First-principles data

Q: What does PBEsol on HSE06 geometries give for an O vacancy (charge -1; spin moment 1 μB; 1.9 Å into the amorphous ZrO2 from the interface; nearest its centre are Zr at 2.1 Å, Zr at 2.2 Å and O at 2.3 Å) in a stack of amorphous ZrO2 on amorphous Al2O3 (remark: atoms' shifts narrowly missed their lab check; one small model of the interface)?
A: The defect-induced initial-state Al 2p core-level shift for one atom 3.6 Å from the defect center is -0.09 eV, the defect-induced initial-state O 1s core-level shift for one atom 3.6 Å from the defect center is -0.16 eV, the defect-induced initial-state O 1s core-level shift for one atom 3.7 Å from the defect center is -0.06 eV and the defect-induced initial-state Zr 3d core-level shift for one atom 3.9 Å from the defect center is -0.28 eV.

Task: estimate the PBEsol on HSE06 geometries result for an O vacancy (charge +2; 2.8 Å into the amorphous Al2O3 from the interface; nearest its centre are Al at 2.1 Å, O at 2.1 Å and O at 2.3 Å) in a stack of Al2O3/Si(001) interface (remark: atoms' shifts narrowly missed their lab check; one small model of the interface; includes a wider rearrangement of the stack).
Answer: defect-induced initial-state Al 2p core-level shift for one atom 2.1 Å from the defect center 1.26 eV, defect-induced initial-state O 1s core-level shift for one atom 2.1 Å from the defect center 0.68 eV, defect-induced initial-state O 1s core-level shift for one atom 2.3 Å from the defect center 1.24 eV, defect-induced initial-state O 1s core-level shift for one atom 2.4 Å from the defect center 1.50 eV, defect-induced initial-state Al 2p core-level shift for one atom 2.4 Å from the defect center 0.70 eV and defect-induced initial-state Al 2p core-level shift for one atom 2.9 Å from the defect center 0.28 eV